First-principles data

compound; symmetry; theory; remark; energy at which direct absorption first reaches 1 per micrometre [eV]; computed energy difference ΔE (absorption onset minus band gap) [eV]; energy at which direct absorption first reaches 10 per micrometre [eV]; α_direct at λ = 589 nm [per μm]; η_max of an ideal 0.5 μm thick solar cell (direct transitions only) [%]
K3Pm2TbSe6; C2/m; r²SCAN+rVV10 shifted to the HSE06 gap; 4f levels left out; 3.32; 0.68; 3.45; 0.00; 1.7
KLi2VO4; I-42m; r²SCAN shifted to the HSE06 gap; -; 5.52; 0.03; 5.68; 0.00; 0.0
TlCu(BF4)2; R-3; r²SCAN shifted to the HSE06 gap; -; 4.51; 0.75; 8.81; 0.00; 0.0
La3EuHf4O14; R-3m; r²SCAN shifted to the HSE06 gap; -; 3.01; 0.07; 7.71; 0.00; 3.4